DFT results

a Ge vacancy near the interface of SiO2 on Si0.75Ge0.25(001) strained to Si (6.3 Å into the Si0.75Ge0.25 from interface 1, at a site bonded to 1 Ge + 3 Si) was studied in TASK (remark: one site in one model; the same calculation in HSE06 missed its lab check), where its transition level above valence band of Si0.75Ge0.25 (0/-1) equals 0.14 eV.